We ran r²SCAN on the Ca-Ir-In-Sn compound CaIrInSn (space group Amm2) and found that its electrons per atom (filled shells, Sn 5s) is 1.4, its band centre from the Fermi level (filled shells, Sn 5s) is -7.68 eV, its electrons per atom (filled shells, Sn 5p) is 2.9 and its band centre from the Fermi level (filled shells, Sn 5p) is -3.16 eV.
We ran r²SCAN+U on PbMo(BO3)2 (space group R-3) and found that its net moment is 0.20 μB per atom.
We ran HSE on PbPaF₇ (lead protactinium fluoride) (space group P2₁/m) and found that its calculated band gap is 5.28 eV.
We ran r²SCAN on Sc4Co2CuZn (space group R-3m) and found that its unscreened plasma energy of free electrons is 4.58 eV, its least unscreened plasma energy over polarisations is 4.41 eV, its lowest plasmon is 13.56 eV, its plasmonic quality −ε1/ε2 at 633 nm is 0.05, its sunlight absorbed by an opaque piece is 45 % and its daylight through a 10 nm film is 34 %.
We ran r²SCAN on the Hf-Ag-Au-Zn compound HfAgAuZn (space group F-43m) and found that its plasma frequency is 4.59 eV, its rms Fermi velocity is 5.90 ×10⁵ m/s and its resistivity times mean free path is 14.7 ×10⁻¹⁶ Ω m².
We ran r²SCAN on CaSi₃ (calcium silicide) (space group I4/mmm) and found that its energy of formation is -0.16 eV per atom.
When Cs₅SbO₄F₂ (space group Amm2) is calculated with r²SCAN+rVV10, the volume is 25.9 Å³ per atom.
We ran r²SCAN on Pt2PdIn (space group I-4m2) and found that its resistivity times mean free path along worst axis is 15.3 ×10⁻¹⁶ Ω m².